DFT results

[r²SCAN] RuCu2Al3 (Fmm2): formation energy = -0.2 eV/atom
[PET-OMat-S (machine-learned potential)] orthorhombic HfZrSe4 (Cmmm, no. 65): formation energy = -1.2 eV/atom
[PBE+D3(BJ)] hexagonal WMoTe4 (P-6m2, no. 187): formation energy = -0.2 eV/atom
[GGA-PBE] cubic NaFe4As12 (Im-3, no. 204): formation energy = -0.2 eV/atom
[GGA-PBEsol] rhombohedral CdTiBi2 (R3m, no. 160): formation energy = 0.2 eV/atom
[optB86b-vdW] tetragonal Hf2TiC3 (I4/mmm, no. 139): formation energy = -1.0 eV/atom
[RPBE] LaPdCu4 (R3m) (remark: doubtful: it includes the strain energy of another functional's geometry): formation energy = -0.2 eV/atom
[vdW-DF-cx] hexagonal FeZnO2 (P-6m2, no. 187) (remark: not the ground state): formation energy = -1.3 eV/atom
[PBE+D3(BJ)] K2Mg2SbBi (P4mm): formation energy = -0.6 eV/atom
[vdW-DF2] monoclinic PtSbS3 (C2/m, no. 12): formation energy = -0.4 eV/atom
[GGA-PBE] tetragonal PbCaHf2O6 (P4/mmm, no. 123) (remark: doubtful: it includes the strain energy of another functional's geometry): formation energy = -2.9 eV/atom
[GGA-PBEsol] rhombohedral silver(I) metaphosphate (R-3c, no. 167): formation energy = -0.8 eV/atom
[GGA-PBEsol] cubic KAgVF6 (F-43m, no. 216): formation energy = -2.4 eV/atom
[PET-OMat-S (machine-learned potential)] hexagonal Ti2TaAlC2 (P63/mmc, no. 194): formation energy = -0.8 eV/atom
[optB88-vdW] monoclinic BiInTa2Se8 (P2, no. 3): formation energy = -0.6 eV/atom
[LDA] orthorhombic MgZn2O3 (Imm2, no. 44): formation energy = -2.1 eV/atom
[GGA-PBE] tetragonal Hf3NbN4 (P4/mmm, no. 123): formation energy = -1.6 eV/atom
[PET-MAD-S 1.6 (machine-learned potential)] orthorhombic InBPAs (Pmm2, no. 25): formation energy = 0.0 eV/atom
[GGA-PBE] monoclinic AlGaAs2 (Cm, no. 8), Cm order with 56% unlike pairs (remark: doubtful: it includes the strain energy of another functional's geometry): formation energy = -0.4 eV/atom
[GGA-PBEsol] monoclinic AuCu3Sn4 (P2/m, no. 10): formation energy = -0.1 eV/atom
[PBE+U] monoclinic AgMn3O2F6 (P21/c, no. 14): formation energy = -2.3 eV/atom
[r²SCAN] tetragonal Sr2ZrRuO6 (P4/mmm, no. 123) (remark: doubtful: it includes the strain energy of another functional's geometry): formation energy = -2.8 eV/atom
[revPBE] tetragonal W2MoO9 (P4/mmm, no. 123) (remark: doubtful: it includes the strain energy of another functional's geometry): formation energy = -1.9 eV/atom
[PBEsol+D3] InGaTe2 (P-3m1): formation energy = -0.3 eV/atom